Within r2SCAN-D4//ωB97X-D3(BJ), the gas-phase dissociative electron attachment e⁻ + NHEt → C2H5⁻ + NH (parent molecule: ethylaminyl radical) (remark: not checked against measurements) is found to have a thermochemical threshold energy at 0 K of 3.66 eV.

Within r2SCAN-D4//ωB97X-D3(BJ), ZrBr3⁻ formation by electron attachment to gas-phase ZrClBr3 with loss of a neutral chlorine atom (remark: not checked against measurements; a ground state's spin is unsure) is found to have a thermochemical threshold energy at 0 K of 3.45 eV.

Within ωB97M-V//ωB97X-D3(BJ), the gas-phase dissociative electron attachment e⁻ + AlCl(NMe2)2 → AlCl(NMe2) + NMe2⁻ (remark: not checked against measurements) is found to have a thermochemical threshold energy at 0 K of 3.51 eV.

dissociative electron attachment to gas-phase PdH2 yielding H⁻ and PdH was studied in r2SCAN-D4//ωB97X-D3(BJ) (remark: not checked against measurements; a species has a lower, rearranged form), where its thermochemical threshold energy at 0 K equals 0.67 eV.

Within r2SCAN-D4//ωB97X-D3(BJ), the gas-phase dipolar dissociation e⁻ + Co(SiH3)(CO)4 → Co(SiH3)(CO)3⁻ + CO⁺ + e⁻ (remark: not checked against measurements; the double hybrid and the other functionals disagree) is found to have a thermochemical threshold energy at 0 K of 13.23 eV.

Within PBE0-D3(BJ)//ωB97X-D3(BJ), ion-pair production in the gas phase (e + SiF3O → SiOF2⁺ + F⁻ + e) (remark: not checked against measurements) is found to have a thermochemical threshold energy at 0 K of 12.46 eV.

Within ωB97M-V//ωB97X-D3(BJ), the gas-phase dissociative ionization e⁻ + AlMe3(NHMe2) → AlMe3⁺ + HNMe2 + 2 e⁻ (remark: not checked against measurements) is found to have a thermochemical threshold energy at 0 K of 10.06 eV.

the appearance of Cl⁺ from gaseous NFCl2 under electron impact (co-products: NFCl + 2 e⁻) was studied in CCSD(T)//ωB97X-D3(BJ) (remark: not checked against measurements), where its thermochemical threshold energy at 0 K equals 14.40 eV.

Within B2GP-PLYP-D3(BJ)//ωB97X-D3(BJ), gas-phase TiCl3⁺ production via e⁻ + TiCl3(NC4H8) → TiCl3⁺ + NC4H8 + 2e⁻ (ligand: pyrrolidino) (remark: not checked against measurements) is found to have a thermochemical threshold energy at 0 K of 12.19 eV.

the gas-phase ion-pair formation e⁻ + HfCpMe2 → HfCpMe⁺ + CH3⁻ + e⁻ was studied in ωB97M-V//ωB97X-D3(BJ) (remark: not checked against measurements), where its thermochemical threshold energy at 0 K equals 9.13 eV.

Within r2SCAN-D4//ωB97X-D3(BJ), the gas-phase dissociative ionization e⁻ + SbH2(SMe) → SbH(SMe) + H⁺ + 2 e⁻ (remark: not checked against measurements) is found to have a thermochemical threshold energy at 0 K of 16.16 eV.

Within CCSD(T)//ωB97X-D3(BJ), dissociative electron attachment to gas-phase PtI4 yielding I⁻ and PtI3 (remark: not checked against measurements) is found to have a thermochemical threshold energy at 0 K of -1.99 eV.

the gas-phase dissociative electron attachment e⁻ + Ti(SMe)4 → Ti(SMe)3⁻ (rearranged) + SMe was studied in B2GP-PLYP-D3(BJ)//ωB97X-D3(BJ) (remark: not checked against measurements), where its thermochemical threshold energy at 0 K equals 2.14 eV.

the gas-phase dissociative electron attachment e⁻ + SiH2(SMe) → SiH(SMe) + H⁻ was studied in r2SCAN-D4//ωB97X-D3(BJ) (remark: not checked against measurements), where its thermochemical threshold energy at 0 K equals 1.73 eV.

Within B2GP-PLYP-D3(BJ)//ωB97X-D3(BJ), the appearance of H⁺ from gaseous AlHBr under electron impact (co-products: AlBr + 2 e⁻) (remark: not checked against measurements) is found to have a thermochemical threshold energy at 0 K of 15.05 eV.

the gas-phase dissociative electron attachment e⁻ + VEtCl3 → VEtCl2 + Cl⁻ was studied in ωB97M-V//ωB97X-D3(BJ) (remark: not checked against measurements), where its thermochemical threshold energy at 0 K equals -0.42 eV.

the gas-phase dissociative electron attachment e⁻ + GaHCl2 → GaCl2⁻ + H was studied in r2SCAN-D4//ωB97X-D3(BJ) (remark: not checked against measurements), where its thermochemical threshold energy at 0 K equals 0.23 eV.

electron-impact ion-pair formation of Ru⁺ and S⁻ from gas-phase RuS was studied in ωB97M-V//ωB97X-D3(BJ) (remark: not checked against measurements; unsure, as CCSD(T) disagrees; includes a large, rough spin-orbit shift; an atom's spin-orbit lowering may be too small), where its thermochemical threshold energy at 0 K equals 8.68 eV.

the gas-phase DEA pathway from TiCl(OH)2 to the fragment anion OH⁻ and its neutral counterpart TiCl(OH) was studied in r2SCAN-D4//ωB97X-D3(BJ) (remark: not checked against measurements), where its thermochemical threshold energy at 0 K equals 3.47 eV.

Within B2GP-PLYP-D3(BJ)//ωB97X-D3(BJ), the gas-phase dissociative electron attachment e⁻ + SiCl2(OiPr) → SiCl2⁻ + OiPr (remark: not checked against measurements) is found to have a thermochemical threshold energy at 0 K of 2.05 eV.

the gas-phase dissociative electron attachment e⁻ + tBuI → CH3CICH3⁻ + CH3 (parent molecule: tert-butyl iodide) was studied in CCSD(T)//ωB97X-D3(BJ) (remark: not checked against measurements), where its thermochemical threshold energy at 0 K equals 2.81 eV.

Zn(SiCl3)⁻ formation by electron attachment to gas-phase Zn(SiCl3)Cl with loss of a neutral chlorine atom was studied in ωB97M-V//ωB97X-D3(BJ) (remark: not checked against measurements), where its thermochemical threshold energy at 0 K equals 2.04 eV.

the gas-phase dissociative ionization e⁻ + AlMeEt → AlEt + CH3⁺ + 2 e⁻ was studied in PBE0-D3(BJ)//ωB97X-D3(BJ) (remark: not checked against measurements), where its thermochemical threshold energy at 0 K equals 12.01 eV.

the gas-phase dissociative ionization e⁻ + TiCl(OMe)2 → TiCl(OMe)⁺ + OCH3 + 2 e⁻ was studied in r2SCAN-D4//ωB97X-D3(BJ) (remark: not checked against measurements), where its thermochemical threshold energy at 0 K equals 11.62 eV.

Within r2SCAN-D4//ωB97X-D3(BJ), the gas-phase ion-pair formation e⁻ + B(CH2SiMe3)Cl2 → BCl2⁻ + CH2SiMe3⁺ (rearranged) + e⁻ (remark: not checked against measurements) is found to have a thermochemical threshold energy at 0 K of 9.77 eV.

the gas-phase dissociative ionization e⁻ + HfCl(OMe) → HfCl + OCH3⁺ (rearranged) + 2 e⁻ was studied in B2GP-PLYP-D3(BJ)//ωB97X-D3(BJ) (remark: not checked against measurements; the spin-orbit correction may lower a closed shell slightly too much; spin-contaminated), where its thermochemical threshold energy at 0 K equals 12.68 eV.

the gas-phase dissociative ionization e⁻ + InMe(NH3) → In(NH3) + CH3⁺ + 2 e⁻ was studied in ωB97M-V//ωB97X-D3(BJ) (remark: not checked against measurements), where its thermochemical threshold energy at 0 K equals 12.03 eV.

Within ωB97M-V//ωB97X-D3(BJ), the gas-phase dissociative electron attachment e⁻ + SeMe(NCO) → Se(NCO)⁻ + CH3 (remark: not checked against measurements) is found to have a thermochemical threshold energy at 0 K of 0.03 eV.

the gas-phase ion-pair formation e⁻ + Y(vinyl)Cl2 → Y(vinyl)Cl⁺ + Cl⁻ + e⁻ was studied in CCSD(T)//ωB97X-D3(BJ) (remark: not checked against measurements), where its thermochemical threshold energy at 0 K equals 7.85 eV.

Within r2SCAN-D4//ωB97X-D3(BJ), the gas-phase dissociative electron attachment e⁻ + ZnEt2(NMe3) → ZnEt(NMe3) + C2H5⁻ (remark: not checked against measurements) is found to have a thermochemical threshold energy at 0 K of 3.07 eV.

Within CCSD(T)//ωB97X-D3(BJ), the appearance of O⁺ from gaseous VOF under electron impact (co-products: VF + 2 e⁻) (remark: not checked against measurements; a large triples correction) is found to have a thermochemical threshold energy at 0 K of 20.17 eV.

Within CCSD(T)//ωB97X-D3(BJ), the appearance of Cl⁺ from gaseous TiCl2(OH)2 under electron impact (co-products: TiCl(OH)2 + 2 e⁻) (remark: not checked against measurements; some of this molecule's thresholds have a large triples correction) is found to have a thermochemical threshold energy at 0 K of 16.99 eV.